{"formula": "RhF5 adsorbed on Rh(111)", "xc": "r2SCAN+rVV10//rev-vdW-DF2", "remark": "the same calculation in rev-vdW-DF2 missed its lab check; the slab's lower magnetic state isn't used", "chemisorption or physisorption energy (negative if bound) [eV]": -5.53, "formation energy, ΔE_form, using solid Rh, HF gas and H2 gas as references [eV]": 1.04}
{"formula": "HF adsorbed on β-Si3N4(0001) with 6.0 Cl and 6.0 NH per nm²", "case": "coverage 0.67 per nm², intact", "xc": "ωB97M-V//r2SCAN+rVV10", "remark": "not checked against measurements; at best metastable, as a reacted form is lower in r2SCAN+rVV10", "E_slab+ads − E_slab − E_ads,free [eV]": -0.16}
{"formula": "GaEt3 adsorbed on amorphous SiO2 with 4.1 OH per nm²", "case": "coverage 0.69 per nm², intact", "xc": "HSE06-D3//r2SCAN+rVV10", "remark": "the same calculation in r2SCAN+rVV10 missed its lab check; one small patch, and a learned potential made the glass; the surface is metastable, as it has a lower form", "E_slab+ads − E_slab − E_ads,free [eV]": -0.96}
{"formula": "Si3H8 adspecies on the Si termination of C54 TiSi2(111)", "xc": "r2SCAN+rVV10//rev-vdW-DF2", "remark": "the same calculation in rev-vdW-DF2 missed its lab check; some starts fell apart, so it may be short-lived", "chemisorption or physisorption energy (negative if bound) [eV]": -0.82, "reaction energy of formation from gaseous SiH4 and gaseous H2 [eV]": -0.64}
{"formula": "BuSH adsorbed on bare Mo(110)", "case": "coverage 0.89 per nm², intact", "xc": "rev-vdW-DF2", "remark": "the same calculation in r2SCAN+rVV10 missed its lab check; at best metastable, as a reacted form is lower in r2SCAN+rVV10", "E_slab+ads − E_slab − E_ads,free [eV]": -1.86}
{"formula": "adsorbed C2H6 on clean Cu2O(111)", "case": "coverage 0.81 per nm², intact", "xc": "r2SCAN+rVV10", "E_slab+ads − E_slab − E_ads,free [eV]": -0.49}
{"formula": "Ta(NMe2)5 adsorbed on Si(111), with one H on each top Si atom", "case": "coverage 0.87 per nm², intact", "xc": "RPBE-D3//r2SCAN+rVV10", "remark": "not checked against measurements", "E_slab+ads − E_slab − E_ads,free [eV]": -0.60}
{"formula": "SiH2 adsorbed on hydroxylated monoclinic HfO2(-111), with 2.3 terminal OH and 2.3 bridging OH per nm²", "case": "coverage 0.76 per nm², intact", "xc": "rev-vdW-DF2//r2SCAN+rVV10", "remark": "not checked against measurements", "E_slab+ads − E_slab − E_ads,free [eV]": -2.33}